Simulation summary

crystal; symmetry; system; theory; density of states within about 0.4 eV of the Fermi level [states/eV per atom]; spin polarisation near the Fermi level [%]; largest spin moment on one atom [μB]
Ag2RhSrF8; I-4m2; at a pressure of 8 GPa; PBEsol; 0.406; 66.92; 0.771